First-principles data

Calculations on the MgIn₂Po₄ (101) surface (space group I4̄2m) (thickness t = 11.4 Å) with DFT (LDA) yield an electron affinity (EA) of 4.30 eV.

With hybrid DFT (HSE06), we obtain for the YScCTe (112̄0) surface (space group P6₃mc) (thickness t = 9.2 Å) (remark: doubtful: this k-mesh is coarse for a metal) an electron affinity (EA) of 3.75 eV.

With HSEsol, we obtain for the Cs₂ThCl₆ (111) surface (space group Fm3̄m) (thickness t = 12.3 Å) an electron affinity (EA) of 1.48 eV.

Calculations on the NaGeBiTe₃ (112̄0) surface (space group P3m1) (thickness t = 10.8 Å) with rVV10 yield an electron affinity (EA) of 4.01 eV.